Computed values

crystal  system  theory  remark  dissociation energy at 0 K [eV]
loss of PF₃ from gas-phase Pt(PF₃)₃⁺ to form Pt(PF₃)₂⁺  -  ωB97M-V//ωB97X-D3(BJ)  not checked against measurements  1.35
the gas-phase dissociation AsCl2(NCO)⁺ → AsCl(NCO)⁺ + Cl  -  ωB97M-V//ωB97X-D3(BJ)  not checked against measurements  1.26
gas-phase dissociation MoO(Me-amd)⁺ → MoO + Me-amd⁺ (rearranged)  Me-amd: N,N'-dimethylacetamidinato  ωB97M-V//ωB97X-D3(BJ)  not checked against measurements  6.55
the gas-phase dissociation ZrOI2⁺ → ZrOI⁺ + I  -  ωB97M-V//ωB97X-D3(BJ)  not checked against measurements; includes a large, rough spin-orbit shift  1.43
the gas-phase dissociation TaCl2Br2⁻ → TaClBr2 + Cl⁻  -  ωB97M-V//ωB97X-D3(BJ)  not checked against measurements; a ground state's spin is unsure  2.94
gas-phase dissociation Si(nPr)(OMe)2⁺ → Si(nPr)(OMe)⁺ + OCH3  -  ωB97M-V//ωB97X-D3(BJ)  not checked against measurements  5.20
gas-phase dissociation InH3(NCMe)⁺ (in loosely held pieces) → InH3 + MeCN⁺  NCMe: acetonitrile  ωB97M-V//ωB97X-D3(BJ)  not checked against measurements  3.94
gas-phase dissociation Ti(OMe)3(SMe)⁺ → Ti(OMe)3 + SMe⁺  -  ωB97M-V//ωB97X-D3(BJ)  not checked against measurements  4.13
gas-phase dissociation SnMeCl3⁺ → SnMeCl2 + Cl⁺  -  ωB97M-V//ωB97X-D3(BJ)  not checked against measurements  6.31
the gas-phase dissociation SO2H2⁻ → S(O)H2 + O⁻  -  ωB97M-V//ωB97X-D3(BJ)  not checked against measurements; the ion is at best metastable; a dipole-bound anion wouldn't show in this basis  2.74
gas-phase dissociation SiMe2(NC4H8)⁻ → SiMe2⁻ + NC4H8  ligand: pyrrolidino  ωB97M-V//ωB97X-D3(BJ)  not checked against measurements  3.35
gas-phase dissociation AsH2(OMe)⁺ → AsH(OMe) + H⁺  -  ωB97M-V//ωB97X-D3(BJ)  not checked against measurements  7.23